Simulation summary

| Formula | Symmetry | Functional | Volume per atom [Å³ per atom] |
|---|---|---|---|
| PdBa$_{2}$O$_{2}$Cl$_{2}$ | I4/mmm, No. 139 | r²SCAN+rVV10 | 20.4 |
| NiYbGe | Pnma, No. 62 | r²SCAN | 17.2 |